Simulation summary

Compound & Space group & Functional & Result \\
\hline
Y$_2$Zn$_{15}$Al$_2$ & R$\bar{3}$m & r²SCAN & mean Bader basin volume (Y) 16.4 Å³; mean Bader basin volume (Zn) 15.6 Å³; mean Bader basin volume (Al) 14.6 Å³ \\
CsNiIrBr$_6$ & P312 & r2SCAN+U+rVV10 & mean Bader basin volume (Cs) 39.3 Å³; mean Bader basin volume (Ni) 11.1 Å³; mean Bader basin volume (Ir) 16.3 Å³; mean Bader basin volume (Br) 33.4 Å³ \\
Ni$_4$Cu$_3$Si & I4/mmm & r²SCAN & mean Bader basin volume (Ni) 10.9 Å³; mean Bader basin volume (Cu) 10.6 Å³; mean Bader basin volume (Si) 10.8 Å³ \\
KZnPuS$_3$ & Cmcm & r2SCAN+rVV10 & mean Bader basin volume (K) 21.3 Å³; mean Bader basin volume (Zn) 12.9 Å³; mean Bader basin volume (Pu) 20.2 Å³; mean Bader basin volume (S) 31.8 Å³ \\
Cs$_2$Co$_2$PaO$_6$ & P2$_1$/m & r2SCAN+U & mean Bader basin volume (Cs) 32.7 Å³; mean Bader basin volume (Co) 14.2 Å³; mean Bader basin volume (Pa) 15.9 Å³; mean Bader basin volume (O) 16.6 Å³ \\
BaPd$_2$F$_{11}$ & I4/mcm & r²SCAN & mean Bader basin volume (Ba) 24.7 Å³; mean Bader basin volume (Pd) 10.0 Å³; mean Bader basin volume (F) 15.0 Å³ \\
Cr16SiC4 & C2/m & r²SCAN & mean Bader basin volume (Cr) 10.8 Å³; mean Bader basin volume (Si) 14.6 Å³; mean Bader basin volume (C) 9.9 Å³ \\
Cu2Ag7 & C2/m & r²SCAN & mean Bader basin volume (Cu) 12.5 Å³; mean Bader basin volume (Ag) 17.0 Å³ \\